Task: estimate the r2SCAN+rVV10 result for R-3m NaScO2(0001) on P31c Si3N4(10-10).
Answer: work of separation 2.33 J/m², shortest distance across 1.63 Å and interface dipole -4.47 eV

Q: What does r2SCAN+rVV10 give for Mg2Ge(111) (Fm-3m) deposited on WSe2(0001) (P63/mmc)?
A: The work of separation is 0.443 J/m², the shortest distance across is 2.81 Å and the interface dipole is -0.932 eV.